boundary diffusion of Au in fcc Ir along the Σ11 (113)[1-10] symmetric tilt boundary / RPBE (remark: the same calculation in r2SCAN missed its lab check) / migration energy of the substitutional gold–iridium vacancy complex along [1-10]: 1.60 eV / migration energy of the substitutional gold–iridium vacancy complex along [33-2]: 2.49 eV